First-principles data

the aqueous oxidation of the Ge-Ge bond of GeH(SiH3)2-GeH3 (a cluster model of SiGe) by peracetic acid, 3 further explicit waters, etchant at 1 mol/L, one-step oxidation; r2SCAN-D4/SMD//B3LYP-D4 (remark: this method missed its lab check); relative Gibbs energy of the TS referenced to separated reactants (2 Ge-O bonds formed, Ge-Ge bond broken, O-O bond broken, H transferred, 25 °C) 94.1 kJ/mol
Si-Cl bond breaking on halogen-etched silicon with H2O as the attacking species (Si(SiH3)3-Cl cluster, aq.), cluster-continuum, 1 added explicit waters, pure H2O, direct pathway without adduct intermediate; LC-ωPBE-D3(BJ)/SMD//B3LYP-D4 (remark: this method missed its lab check; no saddle was found, so a constrained structure stands in for it); relative free energy of the TS (Si-O formation, Si-Cl cleavage and H transfer, separated reactants = 0, 25 °C) 89.8 kJ/mol
aqueous acid attack by H3O⁺ on cluster-modeled WO3 (WO2(OH)-OWO2OH) with hydrolytic W-O bond rupture, no added explicit water, 1 mol L⁻¹ etchant, hydrolytic cleavage path; LC-ωPBE-D3(BJ)/SMD//B3LYP-D4 (remark: this method missed its lab check; in ωB97M-V/SMD it lies below a neighboring minimum, so is no barrier from that side; includes the metal's uptake of water; the metal may hold too few waters; with so few waters the separated reactants lie too high, so the etchant seems too reactive; forms with a further bridge, which can be much lower, were left out); relative Gibbs free energy of the W–O cleavage TS at 25 °C (separated reactants = 0) 17.2 kJ/mol
Ge–H bond of the Ge cluster Ge(GeH3)3–H oxidized by aqueous H2O2 in the presence of HF, 1 mol dm⁻³ preassociated etchant, 3 further water molecules treated explicitly, oxidation in one elementary step; ωB97M-V/C-PCM//B3LYP-D4 (remark: this method missed its lab check; probably too high, as this functional overestimates saddles with a long O-O bond); G_TS − G_reactants (separated reactants) for forming Ge-O and H-O, breaking Ge-H and O-O and transferring H, at 25 °C 155.9 kJ/mol
aqueous cleavage of the Ga-O bond of Ga(OH)2(H2O)-OZn(OH)(H2O)2 (a cluster model of an oxide of In, Ga, Zn or Sn, such as IGZO or ITO) by water, 3 extra explicit H2O, pure water, hydrolysis reaction; PBE0-D3(BJ)/SMD//B3LYP-D4 (remark: this method missed its lab check; includes the metal's uptake of water; the metal may hold too few waters; forms with a further bridge, which can be much lower, were left out); relative Gibbs free energy of the Ga–O cleavage TS at 25 °C (separated reactants = 0) 37.7 kJ/mol
H2O2-mediated oxidation of the Ge–Ge bond of GeH(GeH3)(SiH3)-GeH3 (a molecular model of SiGe) in water, 3 extra explicit waters, c(etchant) = 1 mol/L, oxidation in one step; LC-ωPBE-D3(BJ)/SMD//B3LYP-D4 (remark: this method missed its lab check); G_TS − G_reactants (separated reactants) for making 2 Ge-O bonds and breaking Ge-Ge and O-O, at 25 °C 197.5 kJ/mol
aqueous Al(NH2)2(NH3)-NHAl(NH2)2(NH3) + OH⁻ reaction (Al–N cleavage, AlN cluster model), explicit solvation by 3 extra waters, 1 molar etchant, hydrolytic mechanism; r2SCAN-D4/SMD//B3LYP-D4 (remark: this method missed its lab check; includes the metal's uptake of water; the metal may hold too few waters; forms with a further bridge, which can be much lower, were left out); relative Gibbs free energy of the Al–N cleavage TS at 25 °C (separated reactants = 0) -94.7 kJ/mol; ΔG_PC relative to isolated reactants (T = 25 °C) -131.8 kJ/mol
Si-H bond of SiH(SiH3)2-H, a model cluster for silicon, oxidized by aqueous H2O2 in the presence of HF, 1 mol dm⁻³ preassociated etchant, 3 further water molecules treated explicitly, oxidation in one elementary step; ωB97M-V/C-PCM//B3LYP-D4 (remark: this method missed its lab check); ΔG‡ vs separated reactants (Si–O and H–O formation, Si–H and O–O cleavage, transfer of 4 H, 25 °C) 151.3 kJ/mol
the aqueous oxidation of the Ge-Ge bond of GeH(GeH3)2-GeH3 (a cluster model of germanium) by H2O2, 3 further explicit waters, etchant at 1 mol/L, one-step oxidation; PBE0-D3(BJ)/SMD//B3LYP-D4 (remark: this method missed its lab check); G_TS − G_reactants (separated reactants) for making 2 Ge-O bonds and breaking Ge-Ge and O-O, at 25 °C 167.7 kJ/mol
the aqueous cleavage of the Sn-O bond of Sn(CH3)2(OH)-OSn(OH)2CH3 (a cluster model of a tin-oxo resist) by OH⁻, 3 further explicit waters, etchant at 1 mol/L, hydrolysis; ωB97M-V/SMD//B3LYP-D4 (remark: this method missed its lab check; no saddle was found, so a constrained structure stands in for it; includes the metal's uptake of water; the metal may hold too few waters; forms with a further bridge, which can be much lower, were left out); relative Gibbs free energy of the Sn–O cleavage TS at 25 °C (separated reactants = 0) -17.3 kJ/mol
rupture of the Nb–N bond of NbO(OH)2-NHNbO(OH)2 (a molecular model of the oxidised surface of niobium nitride) by the OH⁻ anion in water, explicit solvation by 3 extra waters, 1 molar etchant, hydrolytic mechanism; ωB97M-V/C-PCM//B3LYP-D4 (remark: this method missed its lab check; includes the metal's uptake of water; the metal may hold too few waters; forms with a further bridge, which can be much lower, were left out); relative Gibbs free energy of the Nb–N cleavage TS at 25 °C (separated reactants = 0) -131.9 kJ/mol; ΔG_PC relative to isolated reactants (T = 25 °C) -196.9 kJ/mol
the aqueous cleavage of the Si-Si bond of SiH3-SiH3 (a cluster model of silicon) by water, no further explicit waters, etchant at 1 mol/L, direct path with no adduct; ωB97M-V/SMD//B3LYP-D4 (remark: this method missed its lab check); G_rel(TS) referenced to separated reactants, Si-O bond making, Si-Si bond breaking plus H transfer, 25 °C 174.1 kJ/mol; ΔG_PC relative to isolated reactants (T = 25 °C) -59.1 kJ/mol